Chevrel-phase BaMo₆S₈ by r²SCAN → formation energy -1.06 eV per atom
trigonal Li₃Sc₂Nb₂C₃ [P-3m1, no. 164] by r²SCAN → formation energy -0.47 eV per atom
monoclinic NiV₃S₆ [C2/m, no. 12] by r²SCAN → formation energy -1.00 eV per atom
orthorhombic PbGeTeS [Pmn2₁, no. 31] by GGA-PBE → formation energy -0.30 eV per atom
hexagonal Ti₂VB₄C [P6₃/mmc, no. 194] by r²SCAN → formation energy -0.94 eV per atom
tetragonal HfW₇Os₂ [P4/mmm, no. 123] by r²SCAN → formation energy -0.04 eV per atom
monoclinic Na₄CoO₃ [Cc, no. 9] by r²SCAN → formation energy -1.30 eV per atom
trigonal Ti₂Ta₃C₃Br [P-3m1, no. 164] by r²SCAN → formation energy -0.90 eV per atom
monoclinic Hg₃BeTe₂Cl₄ [Cm, no. 8], nonmagnetic calculation by r²SCAN+rVV10 → formation energy -0.89 eV per atom
trigonal Li₈Al [P-3m1, no. 164] by GGA-PBE → formation energy -0.04 eV per atom
orthorhombic cobalt ferrite [Imma, no. 74] by r²SCAN+rVV10 → formation energy -1.58 eV per atom; vs observed: CoFe2O4 (Fd-3m): formation enthalpy = -1087.4 kJ/mol (298 K)
hexagonal LuCoGaH₂ [P-6m2, no. 187] by r²SCAN+rVV10 → formation energy -0.42 eV per atom